Calculated properties

r2SCAN run on YLuAl2O6 (P-3m1) finished: volume = 11.5 A^3/atom
PBEsol run on Ba3Ag2Sb4 (C2/m), +1.5% [001]/[010] shear strain finished: E_strain = 0.081 meV atom⁻¹, shear stress = 0.148 GPa
PBEsol run on Gd2B3C2 (Cmmm), [001] axis strained uniaxially by +1.5% finished: longest C–neighbour distance in the first coordination sphere = 1.532 angstrom, mean strain normal to the load axis = -0.333 %
HSE06 run on GeTiO3 (P4mm), under an applied pressure of 16 GPa finished: theoretical smallest direct gap = 3.498 eV, directionally averaged hole effective mass (harmonic mean) = 0.507 mₑ
TM run on KCN (R3m), under an applied pressure of 20 GPa finished: volume = 12.9 A^3/atom
r2SCAN+D3(BJ) run on C4H8N10O8 (P-1), biaxially strained by +1.6% in the (010) plane, cell otherwise fixed finished: theoretical VBM–CBM gap = 2.87 eV
LDA run on CoMn (P4/mmm), cell parameters taken from IrMn finished: DOS within ~0.4 eV of E_F = 1.648 states/eV per atom, maximum spin magnetic moment on a single atom = 2.263 μ_B
HSE06 run on Zr3Bi2Sb (Cmcm) finished: DOS within ~0.4 eV of E_F = 0.467 states/eV per atom